- TaRuIrZn in F-43m: DFT-r2SCAN tantalum 5d density of states at the Fermi energy per eV per tantalum atom 0.027, ruthenium 4d density of states at the Fermi energy per eV per ruthenium atom 0.12, iridium 5d density of states at the Fermi energy per eV per iridium atom 0.089, zinc 3d density of states at the Fermi energy per eV per zinc atom 0.001
- ZrHg2In in P4/mmm: DFT-r2SCAN In NQCC (absolute value) 340 MHz, position of the highest-frequency peak in the indium NQR spectrum 56.7 MHz
- BaCu2Si2 in Cmcm: DFT-r2SCAN shear modulus G 23.6 GPa, elastic modulus 62.4 GPa, Poisson's ratio 0.32, density 5.13 g/cm3, modulus of hydrostatic compression 57.2 GPa, universal elastic anisotropy index 2.3
- Y6RhCu5 in Cmmm: DFT-r2SCAN bare intraband plasma frequency ħω_p 4.32 eV, minimum Drude plasma frequency over polarization directions 4.23 eV, lowest bulk plasmon energy 12.05 eV, LSPR quality factor −ε′/ε″ (λ = 633 nm) 0.49, total solar absorptance of an opaque surface 39 %, T_lum (film thickness 10 nm) 49 %
- GaCr3VSe8 in R3m: DFT-r2SCAN net magnetization 0.77 μB per atom
- Ta3NbW4 in Pmmm: DFT-r2SCAN 44 component of the elastic stiffness tensor in Voigt notation 91.5 GPa, 55 component of the elastic stiffness tensor in Voigt notation 63.0 GPa, 66 component of the elastic stiffness tensor in Voigt notation 61.9 GPa
- monoclinic lanthanum scandium borate in C2/c: DFT-r2SCAN boron 2p occupation number per atom 1.0, mean energy of the filled boron 2p states measured from the valence band edge -4.41 eV, oxygen 2p occupation number per atom 4.9, mean energy of the filled oxygen 2p states measured from the valence band edge -2.72 eV
- CaV2O4 in C2221: r²SCAN+U average net Bader charge per Ca atom 1.56 e, average net Bader charge per V atom 1.91 e, average net Bader charge per O atom -1.34 e
- Sc4NCl5 in C2/m: DFT-HSE06 theoretical E_g 0.00 eV
- Ca2MnO3 in I4/mmm: r²SCAN+U bulk-to-shear modulus ratio 1.58, compressional wave velocity 7.65 km/s, transverse wave speed c_T 4.48 km/s, mean sound velocity v_m 4.97 km/s, characteristic Debye temperature Θ 632 K, minimum lattice thermal conductivity 1.7 W/(m K)
- PtAsS4 in C2/m: r²SCAN+rVV10 11 component of the elastic stiffness tensor in Voigt notation 35.7 GPa, 12 component of the elastic stiffness tensor in Voigt notation 13.2 GPa, 13 component of the elastic stiffness tensor in Voigt notation 22.5 GPa, 22 component of the elastic stiffness tensor in Voigt notation 136 GPa, 23 component of the elastic stiffness tensor in Voigt notation 49.1 GPa, 33 component of the elastic stiffness tensor in Voigt notation 119 GPa
- CuSc2(P2O7)2 in P21/c: DFT-r2SCAN mean atomic volume 13.8 A^3/atom
- C12H11ClFeO in P21: r²SCAN+rVV10 electron effective mass 3.50 m_0
- cubic CsHgCl3: DFT-HSE06 theoretical minimum direct band gap 2.02 eV, theoretical band-gap energy (incl. SOC) 0.45 eV, theoretical direct gap E_g,dir with spin-orbit coupling included 1.95 eV
- TlSr2MnO5 in P4/mmm: DFT-HSE06 maximum absolute site-projected moment within Mn spheres 3.15 Bohr magnetons
- PdPt2Ga2 in R-3m: DFT-r2SCAN (remark: metallic, and in good metals electrons carry most of the heat) bulk-to-shear modulus ratio 3.42, compressional wave velocity 4.21 km/s, transverse wave speed c_T 1.93 km/s, mean sound velocity v_m 2.17 km/s, characteristic Debye temperature Θ 263 K, minimum lattice thermal conductivity 0.74 W/(m K)
- Zr2Co2Ir2ZnAl in P-4m2: DFT-r2SCAN zirconium 4d occupation number per atom 3.2, E_F-referenced center of mass of the occupied Zr 4d partial DOS -2.83 eV, cobalt 3d occupation number per atom 7.9, E_F-referenced center of mass of the occupied Co 3d partial DOS -1.82 eV, iridium 5d occupation number per atom 8.1, E_F-referenced center of mass of the occupied Ir 5d partial DOS -2.99 eV
- KCuVCl5 in C2/c: r²SCAN+U magnetic Curie temperature 23 K, magnetic transition temperature (MFA) 28 K, Θ_CW 28 K, spin-wave bandwidth 11 meV, spin-wave stiffness constant D 61 meV Å², magnetic exchange stiffness (A_ex) 0.25 pJ/m
- Ba4BiSn3O12 in Im-3m: DFT-r2SCAN asymmetry parameter η of the Sn EFG tensor 0.00
- MnSb4Se7 in C2/m: DFT-HSE06 theoretical E_g 0.74 eV
- La2Co2SnGeC in Cm: DFT-r2SCAN distance between the nearest cobalt and carbon atoms 1.72 Å, distance between the nearest cobalt and germanium atoms 2.40 Å, distance between the nearest cobalt and tin atoms 2.52 Å, distance between the nearest lanthanum and carbon atoms 2.75 Å
- Sc2Ni2Pt in P4/mbm: DFT-r2SCAN imaginary part of the interband dielectric function at 3 eV 13, imaginary part of the interband dielectric function at 5 eV 9.2
- C12H14BiBr5N2 in P21/c: r²SCAN + spin-orbit coupling spin splitting of the valence band 0.00 meV, valence-band spin-splitting constant 0.00 eV Å, magnitude of the conduction-band spin splitting 0.00 meV, conduction-band spin-splitting coefficient α 0.00 eV Å
- Bi2CoO3(SO4) in Pbcm: r²SCAN+U+rVV10 maximum local spin magnetic moment μ_spin within a sphere 2.57 Bohr magnetons, mean spin splitting ⟨ΔE_s⟩ of the filled bands (topmost 1 eV) 0.002 eV, average spin splitting in the lowest 1 eV of unoccupied states 0.008 eV, relative energy of the lowest-lying non-altermagnetic spin structure (lowest altermagnet taken as zero) 0.0 meV per magnetic atom
- Rb2Y2UTe6 in C2/m: r²SCAN+rVV10 net magnetization 0.00 μB per atom
- KAtO3 in R3m: r²SCAN shifted to the HSE06 gap n(E ⊥ c) at 589 nm 2.78, n_c(589 nm) 2.40
- La2YSe4 in Cmcm: r²SCAN+rVV10 E_form -2.18 eV atom⁻¹
- Sc3TlB in Pm-3m: DFT-r2SCAN B_0 82 GPa
- Tl2NpPuS4 in P2/m: r²SCAN+rVV10 hole effective mass along the b axis 0.39 m_0, hole effective mass along the a axis 3.7 m_0
- K3AuI in P21/m: r²SCAN+rVV10 imaginary part of the interband dielectric function at 3 eV 2.8, imaginary part of the interband dielectric function at 5 eV 1.8
- ScCoSi2 in Pnma: DFT-r2SCAN average interband ε₂ between 800 and 2500 nm 20
- V12Al3Ge in Pmmm: DFT-r2SCAN maximum local spin magnetic moment μ_spin within a sphere 1.14 Bohr magnetons